{"formula": "half-Heusler TiCoSb", "sg": "F-43m", "case": "(111) in-plane biaxial strain of -3%, no out-of-plane cell relaxation", "xc": "DFT (PBEsol)", "lowest q = 0 optical phonon frequency ν_opt (minus sign if imaginary) [cm-1]": 261.7, "⟨ε∞⟩": 19.11, "n_avg (long-wavelength limit, mean over directions)": 4.371}
{"formula": "InGaAl2N4", "sg": "P-42m", "case": "P = 5 GPa", "xc": "MACE-MPA-0+D3(BJ) (machine-learned potential)", "lowest q = 0 optical phonon frequency ν_opt (minus sign if imaginary) [cm-1]": 147.2}